Simulation summary

We ran PBEsol on r2SCAN geometries on Ca migration by the vacancy mechanism in Mo3Al (Pm-3n) (on Mo's site, paired with a vacancy of Mo, rich limits set by the pure elements or spontaneous vacancies, ignoring other compounds) (remark: the same calculation in r2SCAN missed its lab check; an upper bound; diffusion in real samples may be far faster) and found that its Ea for diffusion, equilibrium cv, Mo-rich is 6.07 eV and its Ea for diffusion, equilibrium cv, Al-rich is 5.75 eV.

When vacancy-mediated migration of Hf in vanadium(III) nitride (VN) (P-6m2, No. 187) (at a V lattice site with a paired V vacancy, rich limits bounded by the pure elements or by spontaneously forming vacancies, no competing compounds included) is calculated with optB86b-vdW on r2SCAN geometries (remark: the same calculation in r2SCAN missed its lab check; a structure wasn't relaxed in its final electronic state; diffusion in real samples may be far faster), the Ea for diffusion, equilibrium cv, V-rich is 6.67 eV and the Ea for diffusion, equilibrium cv, N-rich is 3.94 eV.

When Na migration by the vacancy mechanism in MoN (Pnma) (on Mo's site, paired with a vacancy of Mo, axes b < c < a, rich limits set by the pure elements or spontaneous vacancies, ignoring other compounds) is calculated with optB86b-vdW on r2SCAN geometries (remark: the same calculation in r2SCAN missed its lab check; the perfect host can distort, which makes this less sure; a structure wasn't relaxed in its final electronic state; diffusion in real samples may be far faster), the Ea for diffusion, equilibrium cv, Mo-rich is 3.79 eV and the Ea for diffusion, equilibrium cv, N-rich is 2.72 eV.

When vacancy-mediated migration of Ru in Ni2Al3 (P-3m1, No. 164) (at an Al lattice site with a paired Al vacancy, rich limits bounded by the pure elements or by spontaneously forming vacancies, no competing compounds included) is calculated with optB86b-vdW on r2SCAN geometries (remark: the same calculation in r2SCAN missed its lab check; diffusion in real samples may be far faster), the Ea for diffusion, equilibrium cv, Ni-rich is 2.89 eV and the Ea for diffusion, equilibrium cv, Al-rich is 3.92 eV.

We ran optB86b-vdW on r2SCAN geometries on Nb migration by the vacancy mechanism in V2AlC (P63/mmc) (on Al's site, paired with a vacancy of Al) (remark: the same calculation in r2SCAN missed its lab check; diffusion in real samples may be far faster) and found that its diffusion activation energy at the equilibrium vacancy concentration, bulk Al reference is 3.92 eV.

When vacancy-mediated migration of Cr in dipalladium silicide (Pd2Si) (P-62m, No. 189) (at a Pd lattice site with a paired Pd vacancy, rich limits bounded by the pure elements or by spontaneously forming vacancies, no competing compounds included) is calculated with optB86b-vdW on r2SCAN geometries (remark: the same calculation in r2SCAN missed its lab check; diffusion in real samples may be far faster), the Ea for diffusion, equilibrium cv, Pd-rich is 2.75 eV and the Ea for diffusion, equilibrium cv, Si-rich is 1.74 eV.

When vacancy-mediated migration of Hf in Nb4N3 (I4/mmm, No. 139) (at a Nb lattice site with a paired Nb vacancy, rich limits bounded by the pure elements or by spontaneously forming vacancies, no competing compounds included) is calculated with r2SCAN (remark: this method missed its lab check; diffusion in real samples may be far faster), the Ea for diffusion, equilibrium cv, Nb-rich is 5.59 eV and the Ea for diffusion, equilibrium cv, N-rich is 3.96 eV.

We ran r2SCAN on vacancy-mediated migration of Zn in osmium (Os) (P6_3/mmc, No. 194) (substituting for Os, as a complex with a vacant Os site) (remark: this method missed its lab check on differences between solutes) and found that its activation energy for diffusion including vacancy formation, thermal equilibrium vacancies is 5.85 eV and its Ea for diffusion at constant cv is 2.58 eV.

We ran r2SCAN on vacancy-mediated migration of Ni in niobium disilicide (NbSi2) (P6_222, No. 180) (at a Si lattice site with a paired Si vacancy, rich limits bounded by the pure elements or by spontaneously forming vacancies, no competing compounds included) (remark: this method missed its lab check; diffusion in real samples may be far faster) and found that its Ea for diffusion, equilibrium cv, Nb-rich is 2.36 eV and its Ea for diffusion, equilibrium cv, Si-rich is 3.16 eV.

When vacancy-mediated migration of Mo in titanium monosilicide (TiSi) (Pnma, No. 62) (on the Ti site, paired with a V_Ti, axes b < c < a, rich limits from the pure elements or spontaneous vacancy formation, competing phases ignored) is calculated with PBEsol on r2SCAN geometries (remark: the same calculation in r2SCAN missed its lab check; diffusion in real samples may be far faster), the Ea for diffusion, equilibrium cv, Ti-rich is 7.11 eV and the Ea for diffusion, equilibrium cv, Si-rich is 5.40 eV.

When vacancy-mediated migration of La in niobium trialuminide (NbAl3) (I4/mmm, No. 139) (at an Al lattice site with a paired Al vacancy, rich limits bounded by the pure elements or by spontaneously forming vacancies, no competing compounds included) is calculated with r2SCAN (remark: this method missed its lab check; diffusion in real samples may be far faster), the Ea for diffusion, equilibrium cv, Nb-rich is 3.05 eV and the Ea for diffusion, equilibrium cv, Al-rich is 3.70 eV.

When vacancy-mediated migration of Cu in ruthenium monosilicide (RuSi) (Pm-3m, No. 221) (at a Ru lattice site with a paired Ru vacancy, rich limits bounded by the pure elements or by spontaneously forming vacancies, no competing compounds included) is calculated with PBEsol on r2SCAN geometries (remark: the same calculation in r2SCAN missed its lab check; an upper bound; diffusion in real samples may be far faster), the Ea for diffusion, equilibrium cv, Ru-rich is 5.02 eV and the Ea for diffusion, equilibrium cv, Si-rich is 4.10 eV.

We ran r2SCAN on Zr migration by the vacancy mechanism in OsAl (Pm-3m) (on Al's site, paired with a vacancy of Al, rich limits set by the pure elements or spontaneous vacancies, ignoring other compounds) (remark: this method missed its lab check; an upper bound; diffusion in real samples may be far faster) and found that its Ea for diffusion, equilibrium cv, Os-rich is 6.16 eV and its Ea for diffusion, equilibrium cv, Al-rich is 7.04 eV.

When vacancy-mediated migration of Pt in divanadium nitride (V2N) (P-31m, No. 162) (at a V lattice site with a paired V vacancy, rich limits bounded by the pure elements or by spontaneously forming vacancies, no competing compounds included) is calculated with PBEsol on r2SCAN geometries (remark: the same calculation in r2SCAN missed its lab check; diffusion in real samples may be far faster), the Ea for diffusion, equilibrium cv, V-rich is 5.25 eV and the Ea for diffusion, equilibrium cv, N-rich is 3.56 eV.

When Ca migration by the vacancy mechanism in ScAl (Pm-3m) (starting from Ca on Al's site and a vacancy of Al, whose lowest pair has Ca moved to Sc's site, rich limits set by the pure elements or spontaneous vacancies, ignoring other compounds) is calculated with r2SCAN (remark: this method missed its lab check; the whole cell distorts, so it may depend on the cell's size; an upper bound; diffusion in real samples may be far faster), the Ea for diffusion, equilibrium cv, Sc-rich is 3.20 eV and the Ea for diffusion, equilibrium cv, Al-rich is 4.19 eV.

When vacancy-mediated migration of Zr in Ru2Al3 (I4/mmm, No. 139) (at an Al lattice site with a paired Al vacancy, rich limits bounded by the pure elements or by spontaneously forming vacancies, no competing compounds included) is calculated with PBEsol on r2SCAN geometries (remark: the same calculation in r2SCAN missed its lab check; a lower, disordered structure isn't counted; an upper bound; diffusion in real samples may be far faster), the Ea for diffusion, equilibrium cv, Ru-rich is 3.34 eV and the Ea for diffusion, equilibrium cv, Al-rich is 4.46 eV.

When vacancy-mediated migration of Pt in zirconium (Zr) (P6_3/mmc, No. 194) (substituting for Zr, as a complex with a vacant Zr site) is calculated with PBEsol on r2SCAN geometries (remark: the same calculation in r2SCAN missed its lab check on differences between solutes), the activation energy for diffusion including vacancy formation, thermal equilibrium vacancies is 3.00 eV and the Ea for diffusion at constant cv is 0.83 eV.

When vacancy-mediated migration of Mg in rhodium aluminide (RhAl) (Pm-3m, No. 221) (at a Rh lattice site with a paired Rh vacancy, rich limits bounded by the pure elements or by spontaneously forming vacancies, no competing compounds included) is calculated with optB86b-vdW on r2SCAN geometries (remark: the same calculation in r2SCAN missed its lab check; an upper bound; diffusion in real samples may be far faster), the Ea for diffusion, equilibrium cv, Rh-rich is 5.04 eV and the Ea for diffusion, equilibrium cv, Al-rich is 3.31 eV.

We ran RPBE on r2SCAN geometries on Ge migration by the vacancy mechanism in HfN (Fm-3m) (on Hf's site, paired with a vacancy of Hf, rich limits set by the pure elements or spontaneous vacancies, ignoring other compounds) (remark: the same calculation in r2SCAN missed its lab check; diffusion in real samples may be far faster) and found that its Ea for diffusion, equilibrium cv, Hf-rich is 3.75 eV and its Ea for diffusion, equilibrium cv, N-rich is 2.98 eV.

We ran RPBE on r2SCAN geometries on vacancy-mediated migration of Pd in titanium disilicide (TiSi2) (Cmcm, No. 63) (Si-site substitution plus Si vacancy, a < c < b cell convention, element-rich limits at the elemental phases or spontaneous vacancy onset, ignoring other compounds) (remark: the same calculation in r2SCAN missed its lab check; diffusion in real samples may be far faster) and found that its Ea for diffusion, equilibrium cv, Ti-rich is 1.26 eV and its Ea for diffusion, equilibrium cv, Si-rich is 1.95 eV.

When Hf migration by the vacancy mechanism in W (Pm-3n) (on W's site, paired with a vacancy of W) is calculated with PBEsol on r2SCAN geometries (remark: the same calculation in r2SCAN missed its lab check on differences between solutes), the activation energy for diffusion including vacancy formation, thermal equilibrium vacancies is 6.71 eV and the Ea for diffusion at constant cv is 2.96 eV.

When vacancy-mediated migration of Sb in niobium(III) nitride (NbN) (P-6m2, No. 187) (at a N lattice site with a paired N vacancy, rich limits bounded by the pure elements or by spontaneously forming vacancies, no competing compounds included) is calculated with r2SCAN (remark: this method missed its lab check; a structure wasn't relaxed in its final electronic state; diffusion in real samples may be far faster), the Ea for diffusion, equilibrium cv, Nb-rich is 5.68 eV and the Ea for diffusion, equilibrium cv, N-rich is 8.34 eV.

We ran PBEsol on r2SCAN geometries on Mo vacancy (V_Mo) diffusion in trimolybdenum silicide (Mo3Si) (Pm-3n, No. 223) (self-diffusion, element-rich limits from the pure elements or the onset of spontaneous vacancy formation, other compounds neglected) (remark: the same calculation in r2SCAN missed its lab check; an upper bound; diffusion in real samples may be far faster) and found that its Ea for diffusion, equilibrium cv, Mo-rich is 5.53 eV and its Ea for diffusion, equilibrium cv, Si-rich is 5.03 eV.

We ran r2SCAN on Ga migration by the vacancy mechanism in TaN (P-62m) (on Ta's site, paired with a vacancy of Ta, rich limits set by the pure elements or spontaneous vacancies, ignoring other compounds) (remark: this method missed its lab check; may not be converged with the cell's size; diffusion in real samples may be far faster) and found that its Ea for diffusion, equilibrium cv, Ta-rich is 7.32 eV and its Ea for diffusion, equilibrium cv, N-rich is 4.62 eV.